HSE06 predicts that CaPb2SnS4 (space group P2/m) has a theoretical energy gap of 0.54 eV.
r2SCANh gives Br4 Cl4 Li1 Mn2 Na3 (space group Pm, #6) a theoretical energy gap of 4.46 eV.
r2SCAN+SOC predicts that a (110)-oriented surface of Ag1 Ca2 Y1 (space group P4mm, #99) (10.3 Å thick layer) has a theoretical energy gap of 0.00 eV.
r2SCAN+SOC predicts that Ge2 Pt3 Si1 Ti3 (space group Imm2, #44) has a theoretical energy gap of 0.96 eV.
r2SCAN gives a (100)-oriented surface of Fe2 Pd8 Sb1 (space group C2/m, #12) (6.7 Å thick layer) a theoretical energy gap of 0.00 eV.
HISS+SOC gives a (001)-oriented surface of As1 Ir1 Te1 (space group P21/c, #14) (12.4 Å thick layer) a theoretical energy gap of 0.89 eV.
HSE06+D3(BJ) predicts that S4 Se4 Ti3 Zr1 (space group Cm, #8) has a theoretical energy gap of 0.41 eV.
r2SCAN predicts that a (100)-oriented surface of Ge2 Lu2 Mg1 (space group P4/mbm, #127) (7.1 Å thick layer) has a theoretical energy gap of 0.00 eV.
LDA gives a (010)-oriented surface of Cu1 P1 S1 (space group Pnma, #62) (3.5 Å thick layer) a theoretical energy gap of 1.18 eV.
r2SCAN predicts that Hf6Nb6SnSi3 (space group R-3) has a theoretical energy gap of 0.00 eV.
HSE06 predicts that lithium hexachloroiridate(IV) (space group R-3, #148) (remark: doubtful) has a theoretical energy gap of 0.91 eV.
r2SCAN predicts that Pb2 S3 Se1 Sn2 (space group P4mm, #99) has a theoretical energy gap of 0.25 eV.